Simulation summary

With r2SCAN+rVV10 with independent particles and HSE06's gap, at 589 nm, we obtain for delafossite copper aluminum oxide (space group R-3m) a birefringence at 589 nm, if that lies below the direct gap of 0.378 and a refractive index at 589 nm, if that lies below the direct gap of 2.25.
With r2SCAN+rVV10 with independent particles and HSE06's gap, at 589 nm, we obtain for Cs2PdBr4 (cesium tetrabromopalladate(II)) (space group P4/mmm) a birefringence at 589 nm, if that lies below the direct gap of 0.252 and a refractive index at 589 nm, if that lies below the direct gap of 1.82.
Calculations on C3N4 (carbon nitride) (space group P-6m2) with r2SCAN+rVV10 with independent particles and HSE06's gap, at 589 nm yield a birefringence at 589 nm, if that lies below the direct gap of 0.749 and a refractive index at 589 nm, if that lies below the direct gap of 2.09.
Calculations on HgSbO3 (space group P-31m) with r2SCAN with independent particles and HSE06's gap, at 589 nm yield a birefringence at 589 nm, if that lies below the direct gap of 0.639 and a refractive index at 589 nm, if that lies below the direct gap of 2.21.
Calculations on Sr2MgWO6 (space group I4/m) with r2SCAN with independent particles and HSE06's gap, at 589 nm yield a birefringence at 589 nm, if that lies below the direct gap of 0.007 and a refractive index at 589 nm, if that lies below the direct gap of 2.10.
Calculations on Sn2OF2 (space group C2/m) with r2SCAN+rVV10 with independent particles and HSE06's gap, at 589 nm yield a birefringence at 589 nm, if that lies below the direct gap of 0.260 and a refractive index at 589 nm, if that lies below the direct gap of 2.24.
With r2SCAN with independent particles and HSE06's gap, at 589 nm, we obtain for HfZrO2Se2 (space group P21) a birefringence at 589 nm, if that lies below the direct gap of 0.021 and a refractive index at 589 nm, if that lies below the direct gap of 2.87.
Calculations on RbBrF6 (space group R-3m) with r2SCAN with independent particles and HSE06's gap, at 589 nm yield a birefringence at 589 nm, if that lies below the direct gap of 0.015 and a refractive index at 589 nm, if that lies below the direct gap of 1.74.
With r2SCAN with independent particles and HSE06's gap, at 589 nm, we obtain for rutile tin dioxide (space group P4_2/mnm) a birefringence at 589 nm, if that lies below the direct gap of 0.074 and a refractive index at 589 nm, if that lies below the direct gap of 1.98.
Calculations on K2SiP2 (space group Ibam) with r2SCAN+rVV10 with independent particles and HSE06's gap, at 589 nm yield a birefringence at 589 nm, if that lies below the direct gap of 0.408 and a refractive index at 589 nm, if that lies below the direct gap of 2.52.
Calculations on SnBrCl (space group Pnma) with r2SCAN+rVV10 with independent particles and HSE06's gap, at 589 nm yield a birefringence at 589 nm, if that lies below the direct gap of 0.112 and a refractive index at 589 nm, if that lies below the direct gap of 2.47.
Calculations on Hg3Ge3Si5O17 (space group P1) with r2SCAN with independent particles and HSE06's gap, at 589 nm yield a birefringence at 589 nm, if that lies below the direct gap of 0.487 and a refractive index at 589 nm, if that lies below the direct gap of 1.83.
Calculations on RbCu2TaS4 (space group Pma2) with r2SCAN with independent particles and HSE06's gap, at 589 nm yield a birefringence at 589 nm, if that lies below the direct gap of 0.270 and a refractive index at 589 nm, if that lies below the direct gap of 2.30.
Calculations on Hg3SnF6 (space group P-1) with r2SCAN+rVV10 with independent particles and HSE06's gap, at 589 nm yield a birefringence at 589 nm, if that lies below the direct gap of 1.219 and a refractive index at 589 nm, if that lies below the direct gap of 2.37.
With r2SCAN with independent particles and HSE06's gap, at 589 nm, we obtain for LiCa3NbN4 (space group C2/c) a birefringence at 589 nm, if that lies below the direct gap of 0.077 and a refractive index at 589 nm, if that lies below the direct gap of 2.40.
With r2SCAN+rVV10 with independent particles and HSE06's gap, at 589 nm, we obtain for NbO(PO4) (niobium oxyphosphate) (space group P4/n) a birefringence at 589 nm, if that lies below the direct gap of 0.108 and a refractive index at 589 nm, if that lies below the direct gap of 1.99.